Compound  Symmetry  System  Method  Remark  Result
SrSnS3  Pnma, no. 62  -  r2SCAN with HSE06 band edges  -  p type limit above valence band 0.31 eV; n type limit below conduction band -0.22 eV
CaIrO3-type MgGeO3  -  vacancy on the oxygen sublattice, crystallographic site 8f, atomic coordinates (0, 0.37, 0.56)  r2SCAN with HSE06 band edges  further charges may be stable  emission width at 300 K (hole capture at charge 0) 0.74 eV
ZnIr2S4  Fd-3m  (100) surface, ending in half a plane of Zn over 2 S  r²SCAN  -  mean surface energy 1.12 J/m²; filled surface states above valence top 0.44 eV; empty surface states below conduction bottom 0.21 eV; mean tensile surface stress averaged over directions -0.3 N/m
Sc3Se4  R-3m, no. 166  -  r2SCAN+rVV10  -  layer thickness between outermost nuclei 9.44 Å; layer strain when freed 0.0 %; layer spacing in the crystal 12.66 Å; shortest contact between layers 3.92 Å